Computed values

Calculations on O interstitial (O_i) near the interface, m-HfO$_2$(001) on a-SiO$_2$ (2.2 Å into the monoclinic HfO2 from interface 1, bonded to 2 Hf + 1 O at charge +2, bonded to 2 Hf + 1 Si at charge -2) with DFT-HSE06 (remark: one site in one model; its depth differs with its charge) yield a net spin moment (charge state +2) of 2 μB, a length of the O atom's shortest bond, to O (charge state +2) of 1.190 Å, an intrinsic atomic orbital (IAO) charge of the O atom (charge state +2) of -0.02 e and a largest Hirshfeld spin of one atom, on O (charge state +2) of 1.00 μB.

Calculations on a C atom (bonded to H, 2 C and Hf) of intact adsorbed HfCp(NMe2)3 on β-Ga$_2$O$_3$ (010) surface without adsorbates (adsorbate coverage of 0.73 per nm²) with r²SCAN on r²SCAN+rVV10 geometries (remark: the surface is metastable, as it has a lower form; partly dissociated, with a bond stretched by over 18%; a bond of the surface opens) yield a Bader charge of C (ground state) of -0.43 e, a Bader charge of C (with the core hole, counting its charge) of -1.32 e and an adsorbate's gain of Bader electrons with the core hole (which overstates the charge transfer) of 0.23.